compound, symmetry, theory, result
orthorhombic lanthanum magnesium antimonide (LaMgSb3), No. 57, r²SCAN+rVV10, La-5d N(EF) per eV per La atom 0.20; La-4f N(EF) per eV per La atom 0.085; Sb-5s N(EF) per eV per Sb atom 0.018; Sb-5p N(EF) per eV per Sb atom 0.36
ScTiZn6, P-6m2, DFT (r2SCAN), Sc-3d N(EF) per eV per Sc atom 0.81; Ti-3d N(EF) per eV per Ti atom 1.21; Zn-3d N(EF) per eV per Zn atom 0.011
orthorhombic Ho-Tl compound Ho3Tl5, No. 63, DFT (r2SCAN), Ho-5d N(EF) per eV per Ho atom 0.70; Tl-6s N(EF) per eV per Tl atom 0.037; Tl-6p N(EF) per eV per Tl atom 0.28
orthorhombic lanthanum nickel silicide (La3Ni3Si7), No. 38, DFT (r2SCAN), La-5d N(EF) per eV per La atom 0.31; La-4f N(EF) per eV per La atom 0.085; Ni-3d N(EF) per eV per Ni atom 0.24; Si-3p N(EF) per eV per Si atom 0.20
orthorhombic CaAg2SiTe4, No. 23, r²SCAN+rVV10, Ag-4d N(EF) per eV per Ag atom 0.012; Ca-3d N(EF) per eV per Ca atom 0.017; Si-3p N(EF) per eV per Si atom 0.003; Te-5s N(EF) per eV per Te atom 0.00; Te-5p N(EF) per eV per Te atom 0.034
hexagonal Zr-Pd-In compound ZrPdIn, No. 194, DFT (r2SCAN), Zr-4d N(EF) per eV per Zr atom 0.78; Pd-4d N(EF) per eV per Pd atom 0.20; In-5s N(EF) per eV per In atom 0.061; In-5p N(EF) per eV per In atom 0.35
tetragonal Ti-Nb-Cu compound TiNbCu, No. 129, DFT (r2SCAN), Ti-3d N(EF) per eV per Ti atom 1.13; Nb-4d N(EF) per eV per Nb atom 0.92; Cu-3d N(EF) per eV per Cu atom 0.078
tetragonal Sc-Hf-In compound Sc9HfIn2, No. 123, DFT (r2SCAN), Sc-3d N(EF) per eV per Sc atom 0.71; Hf-5d N(EF) per eV per Hf atom 0.93; In-5s N(EF) per eV per In atom 0.012; In-5p N(EF) per eV per In atom 0.20
orthorhombic strontium calcium tin nitride (SrCaSnN), No. 63, DFT (r2SCAN), Sr-4d N(EF) per eV per Sr atom 0.073; Ca-3d N(EF) per eV per Ca atom 0.021; Sn-5s N(EF) per eV per Sn atom 0.031; Sn-5p N(EF) per eV per Sn atom 0.35; N-2p N(EF) per eV per N atom 0.094
triclinic manganese selenide (Mn3Se4), No. 2, DFT (r2SCAN), Mn-3d N(EF) per eV per Mn atom 0.081; Se-4p N(EF) per eV per Se atom 0.13
monoclinic Ca-Pd-Ag compound Ca2PdAg, No. 11, DFT (r2SCAN), Ca-3d N(EF) per eV per Ca atom 0.33; Pd-4d N(EF) per eV per Pd atom 0.085; Ag-4d N(EF) per eV per Ag atom 0.022
Y2PdAl6Si4, R-3m, DFT (r2SCAN), Y-4d N(EF) per eV per Y atom 0.43; Pd-4d N(EF) per eV per Pd atom 0.063; Al-3p N(EF) per eV per Al atom 0.14; Si-3p N(EF) per eV per Si atom 0.12
tetragonal Hf-Ti-Cu compound HfTiCu3, No. 129, DFT (r2SCAN), Hf-5d N(EF) per eV per Hf atom 0.51; Ti-3d N(EF) per eV per Ti atom 0.47; Cu-3d N(EF) per eV per Cu atom 0.042
Mg8PtZn2, C2/m, DFT (r2SCAN), Pt-5d N(EF) per eV per Pt atom 0.097; Zn-3d N(EF) per eV per Zn atom 0.003
SrCo2Zn9, I41/amd, DFT (r2SCAN), Sr-4d N(EF) per eV per Sr atom 0.60; Co-3d N(EF) per eV per Co atom 1.03; Zn-3d N(EF) per eV per Zn atom 0.010
monoclinic tantalum rhodium selenide (Ta2RhSe6), No. 12, r²SCAN+rVV10, Rh-4d N(EF) per eV per Rh atom 0.54; Ta-5d N(EF) per eV per Ta atom 0.54; Se-4p N(EF) per eV per Se atom 0.15
HfPd3Al2, P-3m1, DFT (r2SCAN), Hf-5d N(EF) per eV per Hf atom 0.77; Pd-4d N(EF) per eV per Pd atom 0.21; Al-3p N(EF) per eV per Al atom 0.29
Ca3PtAl3Si2, P-62m, DFT (r2SCAN), Ca-3d N(EF) per eV per Ca atom 0.28; Pt-5d N(EF) per eV per Pt atom 0.10; Al-3p N(EF) per eV per Al atom 0.33; Si-3p N(EF) per eV per Si atom 0.37
Mg5In2Si2, Cmce, DFT (r2SCAN), In-5s N(EF) per eV per In atom 0.096; In-5p N(EF) per eV per In atom 0.53; Si-3p N(EF) per eV per Si atom 0.30
orthorhombic tantalum tungsten telluride (TaWTe4), No. 31, r²SCAN+rVV10, Ta-5d N(EF) per eV per Ta atom 0.59; W-5d N(EF) per eV per W atom 0.57; Te-5s N(EF) per eV per Te atom 0.011; Te-5p N(EF) per eV per Te atom 0.25
monoclinic Sr-Au-Ga compound Sr3Au3Ga, No. 12, DFT (r2SCAN), Sr-4d N(EF) per eV per Sr atom 0.62; Au-5d N(EF) per eV per Au atom 0.067; Ga-4s N(EF) per eV per Ga atom 0.058; Ga-4p N(EF) per eV per Ga atom 1.04
cubic YPtBi (yttrium platinum bismuthide), No. 216, r²SCAN+rVV10, Y-4d N(EF) per eV per Y atom 0.021; Pt-5d N(EF) per eV per Pt atom 0.001; Bi-6s N(EF) per eV per Bi atom 0.00; Bi-6p N(EF) per eV per Bi atom 0.006
monoclinic rubidium nickel plutonium selenide (RbNiPuSe3), No. 11, r²SCAN+rVV10, Ni-3d N(EF) per eV per Ni atom 0.69; Pu-6d N(EF) per eV per Pu atom 0.061; Pu-5f N(EF) per eV per Pu atom 2.81; Se-4p N(EF) per eV per Se atom 0.080
trigonal scandium zirconium carbide (ScZr3C2), No. 164, DFT (r2SCAN), Sc-3d N(EF) per eV per Sc atom 0.65; Zr-4d N(EF) per eV per Zr atom 0.64; C-2p N(EF) per eV per C atom 0.093
Sr12Cu6In, Im-3, DFT (r2SCAN), Sr-4d N(EF) per eV per Sr atom 0.75; Cu-3d N(EF) per eV per Cu atom 0.045; In-5s N(EF) per eV per In atom 0.006; In-5p N(EF) per eV per In atom 1.44
orthorhombic cerium scandium silicide (CeScSi3), No. 63, DFT (r2SCAN), Ce-5d N(EF) per eV per Ce atom 0.38; Ce-4f N(EF) per eV per Ce atom 1.50; Sc-3d N(EF) per eV per Sc atom 0.73; Si-3p N(EF) per eV per Si atom 0.17
triclinic SrMo6Se4S4, No. 1, DFT (r2SCAN), Sr-4d N(EF) per eV per Sr atom 0.042; Mo-4d N(EF) per eV per Mo atom 0.31; Se-4p N(EF) per eV per Se atom 0.12; S-3p N(EF) per eV per S atom 0.11
hexagonal Hf-Ni-Ir compound HfNiIr, No. 194, DFT (r2SCAN), Hf-5d N(EF) per eV per Hf atom 0.30; Ni-3d N(EF) per eV per Ni atom 0.52; Ir-5d N(EF) per eV per Ir atom 0.55
rhombohedral Pd-Au-Bi compound PdAu2Bi4, No. 166, r²SCAN+rVV10, Pd-4d N(EF) per eV per Pd atom 0.27; Au-5d N(EF) per eV per Au atom 0.11; Bi-6s N(EF) per eV per Bi atom 0.039; Bi-6p N(EF) per eV per Bi atom 0.53
monoclinic tantalum carbide (Ta4C3), No. 12, DFT (r2SCAN), Ta-5d N(EF) per eV per Ta atom 0.46; C-2p N(EF) per eV per C atom 0.12
SrCa2PuTe4, P2/m, r²SCAN+rVV10, Sr-4d N(EF) per eV per Sr atom 0.16; Ca-3d N(EF) per eV per Ca atom 0.14; Pu-6d N(EF) per eV per Pu atom 0.41; Pu-5f N(EF) per eV per Pu atom 1.13; Te-5s N(EF) per eV per Te atom 0.001; Te-5p N(EF) per eV per Te atom 0.017
cubic Y-Ag compound YAg3, No. 223, DFT (r2SCAN), Y-4d N(EF) per eV per Y atom 0.051; Ag-4d N(EF) per eV per Ag atom 0.006